According to LDA, Ag5Pb2O6 in P-31m has a density of states within about 0.4 eV of the Fermi level of 0.117 states/eV per atom.
At the GGA-PBEsol level, Ta8CaPd7 in Amm2 (far pair) shows a density of states within about 0.4 eV of the Fermi level of 0.799 states/eV per atom and an interaction energy of the pair (negative for attraction) of -0.527 eV.
At the r²SCAN level, C substituting for N (next to 4 In) in In4AlN3P2 in R3m (16.7% C) shows a lattice constant a of 3.663 Å, a lattice constant c of 47.00 Å, a mean distance from the doped site to its 4 nearest neighbours of 2.205 Å and a change in volume per atom of 0.658 %.
At the MACE-MPA-0 (machine-learned potential) level, Ca2RuIrO6 in C2/m shows a volume of 12 Å³ per atom.
At the HSE level, a neutral aluminum vacancy (next to 5 Al, 8 Cu and 1 Ti) in TiCu7Al5 in C2 (26-atom cell) shows a density of states within about 0.4 eV of the Fermi level of 0.329 states/eV per atom.
According to HSE12s, the (100) Pb3S2Se surface in P21/m (14.6 Å film) has an ionization potential of 5.0 eV.
At the mBEEF level, ZrTa3Al2C2 in P3m1 shows a density of states within about 0.4 eV of the Fermi level of 0.311 states/eV per atom.
At the GGA-PBEsol level, NaScTi2O6 in R3 shows a volume of 11 Å³ per atom.
At the r²SCAN level, BaSrCaRuO6 in F-43m (remark: not the ground state) shows a computed band gap of 0.0 eV.
According to HISS, the (11-20) LiBaInCl6 surface in P312 (6.6 Å film) has a computed band gap of 5.3 eV.
According to HSE, Cu2GeSeTe2 in Cm has a density of states within about 0.4 eV of the Fermi level of 0.171 states/eV per atom.
According to MACE-MPA-0 (machine-learned potential), Hf6Fe5Co in Immm has a lowest optical phonon at the zone centre (negative if imaginary) of 78.23 cm⁻¹.
According to r2SCAN+SOC, Y substituting for Sr (12-fold site) in Sr2Mg5Si3 in Cmm2 (1 in 6) has a density of states within about 0.4 eV of the Fermi level of 0.285 states/eV per atom.
At the MS-B86bl level, a neutral B interstitial in W3MoN4 in Pmn21 (32-atom cell) shows a density of states within about 0.4 eV of the Fermi level of 0.403 states/eV per atom.
At the LDA level, ordered Sc0.25Al0.75N in P-43m shows a volume of 11 Å³ per atom.
At the r²SCAN level, Nb3Te in Pm-3n shows a formation energy of -0.2 eV per atom.
At the HSEsol level, a (110) film of Ti3W2Zn (about 9 Å thick) shows a density of states within about 0.2 eV of the Fermi level of 0.852 states/eV per atom.
At the HSE level, the (100) Cd2HgS2Se surface in Cmc21 (18.9 Å film) shows an ionization potential of 6.2 eV.
At the r2SCAN+D3(BJ) level, a 2D sheet of VSnPtSe6 in Cm (1 layer) shows a largest spin moment on one atom of 1.339 μB.
According to rVV10, a neutral indium vacancy in YInSe3 in P3m1 (35-atom cell) (remark: doubtful) has a net spin moment of the cell of 0.249 μB and a largest spin moment on one atom of 0.043 μB.
At the HSE level, YScTa2Ir4SbP3 in Pm shows a formation energy of -0.9 eV per atom.
According to r²SCAN, the (10-10) surface of Zn3S2Se in P31m (17.3 Å film) has a computed smallest direct gap of 2.654 eV.
According to r²SCAN, TiNb2SiGe5 in C2 has a formation energy of -0.4 eV per atom.
At the HSE level, a neutral carbon interstitial defect in orthorhombic KNbO3 (30-atom cell) shows a computed widest gap near the Fermi level of 1.567 eV and a computed gap between filled and empty levels of 1.567 eV.
According to PBEsol+D3(BJ), NaAgIn2Te4 in I-42m (remark: doubtful: the gap is so narrow that the bands may be inverted) has a mean electron effective mass of 0.06 electron masses.
At the r2SCAN+D3(BJ)-ATM level, a neutral hafnium vacancy (site 1 of 4) in ordered Hf0.8Zr0.2S0.2Se1.8 in P3m1 (45-atom cell, from the pure elements) shows a formation energy of 8.2 eV.
According to MS-PBEl, the (010) Mg2Pd3Zn4 surface in C2/m (5.9 Å film) has a density of states within about 0.2 eV of the Fermi level of 0.385 states/eV per atom.
At the r²SCAN level, the (10-10) surface of K2Pb2Ge2O7 in P-3 (15.0 Å film) shows an ionization potential of 5.0 eV.
At the BEEF-vdW level, the (100) surface of Li2BaGeO4 in I-42m (8.1 Å film) shows an ionization potential of 6.2 eV.
At the r2SCAN+SOC level, Sn3Ge2Si7 in P3m1 shows a computed widest gap near the Fermi level of 0.260 eV and a computed gap between filled and empty levels of 0.260 eV.
According to HSE, a neutral selenium-on-tellurium antisite (4-fold site) in BaTeSe in Imm2 (36-atom cell, from the pure elements) (remark: doubtful: it includes the strain energy of another functional's geometry) has a formation energy of 0.3 eV.
According to GGA-PBEsol, a neutral Zr vacancy (site 2 of 3) in HfZr3Sb2As2 in P3m1 (32-atom cell) has a density of states within about 0.4 eV of the Fermi level of 0.457 states/eV per atom.